Calculated properties

r²SCAN run on Ta (Im-3m), point defect B_i, energetically preferred site, B with 6 neighboring Ta finished: ħω_min of the three B normal modes (frozen host) = 70 meV, B vibrational energy ħω (middle of three modes, frozen host lattice) = 70 meV, highest of the three localised-mode energies of boron (frozen host) = 103 meV